Computed values

[HISS] N_O+H near the a-SiO2/a-InGaZnO4 interface (model 2), in the amorphous InGaZnO4, 6.4 Å away from interface 1 (remark: one site in one model; a metastable level in HSE06; its depth differs with its charge; the same calculation in HSE06 missed its lab check): (+1/0) charge transition level above the VBM of amorphous InGaZnO4 = 1.10 eV